{"formula": "Ca₅Mg₄Rh₄ (0 0 1)", "sg": "I4/m, No. 87", "case": "terminated by Ca₅Mg₄Rh₄ over Ca₅Mg₄Rh₄", "xc": "r²SCAN", "outer atoms move out from slab middle (Mg) [Å]": 0.06, "outer atoms move out from slab middle (Rh) [Å]": -0.37}
{"formula": "alpha-YSF (1 0 1)", "case": "terminated by S over F, from the bulk band edges", "xc": "r²SCAN", "ionization energy [eV]": 6.46}
{"formula": "ZnO₂ (2 1 0)", "sg": "Pa3̄, No. 205", "case": "terminated by half a layer of O over half a layer of Zn, half a layer of O and O", "xc": "r²SCAN", "outer atoms move out from slab middle (O) [Å]": -0.07}
{"formula": "B-Ta₂O₅", "case": "substitutional erbium impurity at the tantalum site", "xc": "DD-RSH-CAM", "remark": "further charges may be stable", "zero phonon line (electron capture at charge -1) [eV]": 3.61, "relaxation energy (electron capture at charge -1) [eV]": 1.81, "mean phonon energy (electron capture at charge -1) [meV]": 50, "lower bound on the Huang Rhys factor (electron capture at charge -1)": 35.9, "classical barrier to nonradiative capture (electron capture at charge -1) [eV]": 0.45, "emission peak if radiative (electron capture at charge -1) [eV]": 1.80}